First-principles data

r²SCAN molecular dynamics gives the recoil ejection of Al(OH) from the surface of hydroxylated α-Al2O3(1-102), with 4.1 terminal OH and 4.1 bridging OH per nm² (kick along the outward normal to the group Al(OH) as a whole, which has 5 Al-O bonds to the surface and whose Al lies 2.26 Å below the highest atom, 1.22 nm² cell at 0 K, one trajectory after a recoil of 20.88 eV) an Al(OH) displacement along the outward normal at t = 5.63 fs of 0.53 Å, an Al(OH) displacement along the outward normal at t = 11.48 fs of 1.05 Å, an Al(OH) displacement along the outward normal at t = 17.89 fs of 1.57 Å, an Al(OH) displacement along the outward normal at t = 25.24 fs of 2.08 Å, an Al(OH) displacement along the outward normal at t = 32.32 fs of 2.50 Å and an Al(OH) displacement along the outward normal at t = 42.82 fs of 3.04 Å.